DFT results

Crystal; Symmetry; System; Method; Result
half-Heusler ErPtBi; -; ε_biax = -1% in the (001) plane; HSE; "density of electronic states g(E) within roughly 0.2 eV on either side of the Fermi level 0.019 states/eV per atom; largest local magnetic moment (spin contribution) 2.985 μ_B"
VTiSiC3; #156; shear strain of +3.6% between the [11-20] and [1-100] directions; HISS; "density of electronic states g(E) within roughly 0.2 eV on either side of the Fermi level 0.221 states/eV per atom; E_strained − E_unstrained 5.705 meV per atom; shear component of the stress tensor 4.496 GPa"
Pt2Au; #139; lattice fixed to that of Pt2Pd; optB88-vdW; "density of electronic states g(E) within roughly 0.2 eV on either side of the Fermi level 1.243 states/eV per atom; mean Fermi speed 3.698 10⁵ m/s"
Cu2Si; P4/nmm; -; r2SCAN+SOC; density of electronic states g(E) within roughly 0.2 eV on either side of the Fermi level 0.312 states/eV per atom